{"formula": "rock-salt MgO with 1 Be for Mg in 16 formula units", "case": "(111) film at 0% biaxial strain, space group R3m, pseudocubic axes a ≤ b ≤ c", "xc": "PBEsol on r²SCAN+rVV10 geometries", "remark": "not checked against measurements", "mean Born effective charge of Mg along a [e]": 1.96, "mean Born effective charge of Mg along b [e]": 1.96, "mean Born effective charge of Mg along c [e]": 1.96, "mean Born effective charge of Be along a [e]": 2.04, "mean Born effective charge of Be along b [e]": 2.04, "mean Born effective charge of Be along c [e]": 2.04}
{"formula": "amorphous Al2O3 with 7.2 OH per nm²", "case": "MoOF4 adsorbed on a full inhibitor layer of acetylacetone (enol) (bound by Hacac + OH* → C5H7O2* + H2O; 3.6 per nm²), less one molecule per cell,, 1.11 nm² cell", "xc": "optB88-vdW//r²SCAN+rVV10", "remark": "not checked against measurements; one patch of a glass that a learned potential made; the slab has a lower form", "molecular adsorption energy (negative if bound) [eV]": -1.23}
{"formula": "4H-SiC", "case": "substitutional platinum on the carbon site (PtC), 4H polytype, quasi-cubic (k) C site, charge +2, no free-carrier scattering, 1e20 defects/cm³", "xc": "r²SCAN + T-matrix and Boltzmann transport", "remark": "this method missed its lab check on dopants that give free carriers", "mean phonon-defect scattering rate from the mass change alone (2 THz) [ns⁻¹]": 5.1, "mean phonon-defect scattering rate from the mass change alone (3 THz) [ns⁻¹]": 68, "mean phonon-defect scattering rate from the mass change alone (4 THz) [ns⁻¹]": 840, "mean phonon-defect scattering rate from the mass change alone (6 THz) [ns⁻¹]": 140, "mean phonon-defect scattering rate from the mass change alone (8 THz) [ns⁻¹]": 62, "mean phonon-defect scattering rate from the mass change alone (12 THz) [ns⁻¹]": 80}
{"formula": "amorphous In-Ga-Zn-O (In:Ga:Zn = 2:1:1)", "case": "In atom (bonded to 5 O; 3.81 Å from the defect) at an O vacancy (charge +2; the missing O was bonded to 3 In and 1 Zn; nearest metals In at 2.4 Å, Zn at 2.5 Å, In at 2.6 Å, In at 2.6 Å and In at 3.4 Å)", "xc": "HSE06 on r²SCAN geometries", "remark": "such values missed their lab check, which had only other elements; a learned potential made the glass", "quadrupole coupling C_Q of ¹¹⁵In [MHz]": -191}
{"formula": "Sb/1T-PtS2 monolayer with one upper-face S monovacancy (one Sb atom, no substrate)", "xc": "rev-vdW-DF2 on r²SCAN+rVV10 geometries", "remark": "the same calculation in r2SCAN+rVV10 missed its lab check; may not be converged", "binding energy (at its deepest site, against the free atom, positive if bound) [eV]": 3.44, "energy relative to the free atom (at the transition state for passing through) [eV]": -0.61, "energy relative to an adatom on the pristine sheet (at its deepest site) [eV]": -2.31, "energy relative to an adatom on the pristine sheet (at the transition state for passing through) [eV]": 0.53}
{"formula": "amorphous SiO2 with a free OH density of 1.4 nm⁻²", "case": "etch step (*O)2SiF2 + HF(g) → (*O)SiF3 + *OH (HF breaking the Si-O back bond; once the site has reacted with 1 HF), at the Si that starts bonded to F at 1.58, F at 1.58, O at 1.59 and O at 1.60 Å, whose 1.60 Å bond breaks, 1.45 nm² cell", "xc": "r²SCAN+rVV10", "remark": "one patch of a glass that a learned potential made; one site of one small amorphous model; the surface is metastable, as it has a lower form", "highest occupied level of the slab (before the step, relative to vacuum) [eV]": -8.13, "lowest unoccupied level of the slab (before the step, relative to vacuum) [eV]": -2.26, "change in the cell's outward dipole (at the transition state, from the surface before the step) [e Å]": 0.06}
{"formula": "wet-chemical oxidation of the Si-H bond in a Si(GeH3)(SiH3)2-H cluster representing SiGe by aqueous HO2⁻", "case": "3 further explicit waters, etchant at 1 mol/L, multistep oxidation", "xc": "r²SCAN-D4/SMD//B3LYP-D4", "remark": "this method missed its lab check; the change with temperature is unreliable", "log10 of the Eyring rate per bond in s⁻¹ (80 °C, 1 mol/L of etchant)": 5.0}
{"formula": "Ir(111) with adsorbed cyclo-CCH2CH2CHCCHCH2CH", "xc": "rev-vdW-DF2", "shortest bond from adsorbate C to surface Ir [Å]": 2.04, "longest C-C bond length within the adsorbate [Å]": 1.54}